{"formula": "Sb4STe5", "case": "As substituting for Te (site 3 of 3) in a sheet, 1 in 10", "xc": "DFT-PBEsol", "work function [eV]": 4.92}
{"formula": "Au3Sn2Bi", "sg": "P21/m, no. 11", "case": "(010) facet, 8.4 Å thick film", "xc": "DFT-r2SCAN", "work function [eV]": 4.30}
{"formula": "SiC", "sg": "Amm2", "case": "(010) surface, 15.7 Å film", "xc": "DFT-r2SCAN", "work function [eV]": 4.34, "expt.": "SiC (phase not stated): work function 3.5 eV (apparent (Richardson) work function, thermionic emission)"}
{"formula": "Zr2CoGa3", "sg": "P63/mmc", "case": "(10-10) surface, 13.5 Å film", "xc": "EV93", "work function [eV]": 3.23}
{"formula": "Hf8Sn", "sg": "I4/mmm, no. 139", "case": "(110) facet, 13.4 Å thick film", "xc": "DFT-PBEsol", "work function [eV]": 4.24}
{"formula": "FeCoPtNi", "sg": "R3m, no. 160", "case": "(11-20) facet, 5.2 Å thick film", "xc": "DFT-HSE06", "remark": "doubtful: the k-mesh, or the interpolation on it, may be too coarse", "work function [eV]": 4.45}
{"formula": "YNi2Cu4", "sg": "I4/mmm, no. 139", "case": "(101) facet, 7.6 Å thick film", "xc": "DFT (LDA)", "work function [eV]": 4.90}
{"formula": "Sc5SiSe4", "sg": "I4/m, no. 87", "case": "(100) facet, 17.1 Å thick film", "xc": "optB88-vdW", "work function [eV]": 3.39}
{"formula": "TaAu5", "case": "(10-10) film, about 13 Å thick ({11-20} on the underlying hexagonal axes), with Hg for the outermost Au", "xc": "DFT-PBEsol", "work function [eV]": 4.44}
{"formula": "LaIrNi2", "sg": "R3m, no. 160", "case": "(11-20) facet, 4.2 Å thick film", "xc": "rMS-RPBEl", "work function [eV]": 3.86}
{"formula": "Sc8PdCu2", "sg": "C2/m, no. 12", "case": "(110) facet, 8.9 Å thick film", "xc": "DFT-PBEsol", "work function [eV]": 3.15}
{"formula": "NbAu2", "sg": "P6/mmm", "case": "(11-20) surface, 6.9 Å film", "xc": "DFT-HSE06", "work function [eV]": 5.04}
{"formula": "Hf4RhPd", "sg": "Cmmm, no. 65", "case": "(010) facet, 10.5 Å thick film", "xc": "r²SCAN+SOC", "work function [eV]": 4.24}
{"formula": "CaAs2", "sg": "Pnma, no. 62", "case": "(001) facet, 5.2 Å thick film", "xc": "DFT-PBEsol", "remark": "doubtful", "work function [eV]": 3.18}
{"formula": "Nb4Au", "sg": "C2/m, no. 12", "case": "(001) facet, 21.7 Å thick film", "xc": "HSEsol", "work function [eV]": 3.68}
{"formula": "RuRhNi2", "sg": "I-4m2, no. 119", "case": "(100) facet, 3.6 Å thick film", "xc": "r²SCAN+rVV10", "work function [eV]": 5.11}